{"compound": "L10 NiCu", "method": "PBEsol", "remark": "doubtful", "average DOS within approximately ±0.4 eV of the Fermi level [states/eV per atom]": 1.175}
{"compound": "B20 nickel monosilicide", "system": "(001) face, 6.7 Å thin film", "experimental value": "NiSi (Pnma): work function 4.82 eV", "method": "r2SCAN", "work function φ [eV]": 4.68}
{"compound": "cubic LiH (lithium hydride)", "space_group": "Fm-3m", "system": "Pb substitutional on Li (Pb(Li)), substitution level 1/27", "method": "TASK", "net μ_spin per cell [μB]": 1, "highest spin magnetic moment among all atomic sites [μB]": 0.153}
{"compound": "orthorhombic LuCu4Al8", "space_group": "Immm", "system": "neutral Al antisite on the Cu site (Al(Cu)), 26-atom supercell, referenced to the pure elements", "method": "PBE", "energy of formation [eV]": 1.26}